We ran r2SCAN on VCo2B4 (Immm, No. 71) and found that its formation enthalpy is -0.51 eV/atom.